Computed values

Na2HCl in P4/mmm, tetragonal was studied in DFT (PBE), where its reciprocal of the direction-averaged inverse hole effective mass equals 1.364 mₑ.
Within DFT (PBE), stishovite (silicon(IV) oxide) in P4_2/mnm, tetragonal (under 2 GPa pressure) is found to have a reciprocal of the direction-averaged inverse hole effective mass of 1.273 mₑ.
AlBAs2 in P-4m2 (+2% biaxial strain in the (001) plane) was studied in DFT (PBEsol), where its reciprocal of the direction-averaged inverse hole effective mass equals 0.214 mₑ, its Hill shear modulus equals 60.22 GPa, its VRH Young's modulus equals 146.5 GPa, its elastic modulus C11 equals 165.8 GPa and its elastic modulus C12 equals 23.89 GPa.
Within DFT (PBEsol), cubic boron monophosphide (-1.5% biaxial strain parallel to (111)) is found to have a reciprocal of the direction-averaged inverse hole effective mass of 0.287 mₑ, a strain-induced change in total energy of 8.223 meV per atom and an average in-plane normal stress (+ tensile, − compressive) of -7.264 GPa.
LuBSe3 in R-3c was studied in DFT-LDA, where its reciprocal of the direction-averaged inverse hole effective mass equals 0.427 mₑ, its Hill shear modulus equals 25.80 GPa, its VRH Young's modulus equals 68.46 GPa, its elastic modulus C11 equals 120.7 GPa and its elastic modulus C12 equals 60.81 GPa.
wurtzite aluminium nitride in P6_3mc, hexagonal (-2% biaxial strain parallel to (0001)) was studied in DFT (PBE), where its reciprocal of the direction-averaged inverse hole effective mass equals 0.862 mₑ, its strain-induced change in total energy equals 12.67 meV per atom and its average in-plane normal stress (+ tensile, − compressive) equals -9.748 GPa.
Within r2SCAN meta-GGA, K2CdCl4 in I4/mmm (remark: doubtful) is found to have a reciprocal of the direction-averaged inverse hole effective mass of 2.043 mₑ.
AlInN2 in P3m1, trigonal was studied in RPBE, where its reciprocal of the direction-averaged inverse hole effective mass equals 0.408 mₑ.
In the lab, unstrained CdSe (P63mc) shows a hole mass of 0.6 m_e (density-of-states). zincblende cadmium(II) selenide in F-43m, cubic (+0.8% biaxial strain parallel to (111)) was studied in DFT (PBEsol), where its reciprocal of the direction-averaged inverse hole effective mass equals 0.142 mₑ, its strain-induced change in total energy equals 0.769 meV per atom and its average in-plane normal stress (+ tensile, − compressive) equals 0.676 GPa.
Ca3NSb in Pm-3m, cubic was studied in revPBE+D3(BJ), where its reciprocal of the direction-averaged inverse hole effective mass equals 0.158 mₑ.
GeSiC2 in P-4m2, tetragonal (+1% strain along [001], no Poisson relaxation) was studied in DFT (PBEsol), where its reciprocal of the direction-averaged inverse hole effective mass equals 0.411 mₑ, its strain-induced change in total energy equals 1.109 meV per atom and its uniaxial stress (tension positive) equals 3.504 GPa.
Within optB86b-vdW, GeC in R-3m (+3% uniaxial strain along [1-100]) is found to have a reciprocal of the direction-averaged inverse hole effective mass of 0.271 mₑ, a strain-induced change in total energy of 11.34 meV per atom and a uniaxial stress (tension positive) of 9.501 GPa.
ZrCO4 in I4_1/amd, tetragonal was studied in DFT (PBEsol), where its reciprocal of the direction-averaged inverse hole effective mass equals 2.168 mₑ, its Hill shear modulus equals 112.4 GPa, its VRH Young's modulus equals 287.6 GPa, its elastic modulus C11 equals 391.4 GPa and its elastic modulus C12 equals 28.37 GPa.
Within DFT (PBEsol), GaAl2P2As in P3m1 (+2% biaxial strain in the (0001) plane) is found to have a reciprocal of the direction-averaged inverse hole effective mass of 0.258 mₑ, a strain-induced change in total energy of 8.916 meV per atom and an average in-plane normal stress (+ tensile, − compressive) of 3.340 GPa.
GeSiO4 in Cmmm, orthorhombic was studied in DFT (PBEsol), where its reciprocal of the direction-averaged inverse hole effective mass equals 1.266 mₑ, its Hill shear modulus equals 168.7 GPa, its VRH Young's modulus equals 417.0 GPa, its VRH Poisson's ratio equals 0.236, its longitudinal acoustic velocity (polycrystalline average) equals 9.582 km/s and its polycrystalline shear wave velocity equals 5.635 km/s.
ZnCa2P2 in I4/mmm, tetragonal was studied in DFT (PBE), where its reciprocal of the direction-averaged inverse hole effective mass equals 0.417 mₑ.